Task: estimate the optB86b-vdW result for a 6-layer stack of BN in Ab Ca Ab Ca Ab Bc stacking (sites lettered from the bottom, anions in capitals) (remark: not checked against measurements).
Answer: distance between neighboring atomic planes at the interface of layers 1 and 2 from the bottom 3.255 angstrom, distance between neighboring atomic planes at the interface of layers 2 and 3 from the bottom 3.246 angstrom, distance between neighboring atomic planes at the interface of layers 3 and 4 from the bottom 3.246 angstrom, distance between neighboring atomic planes at the interface of layers 4 and 5 from the bottom 3.247 angstrom and distance between neighboring atomic planes at the interface of layers 5 and 6 from the bottom 3.258 angstrom

Q: What does DFT (LDA) give for a 3-layer stack of α-In2Se3-type In2S3 (fourfold side up) in AcBbA BaCcB CbAaC stacking (sites lettered from the bottom, anions in capitals) (remark: not checked against measurements; rough, as the gap is nearly or fully closed)?
A: The distance between neighboring atomic planes at the interface of layers 1 and 2 from the bottom is 2.831 angstrom and the distance between neighboring atomic planes at the interface of layers 2 and 3 from the bottom is 2.833 angstrom.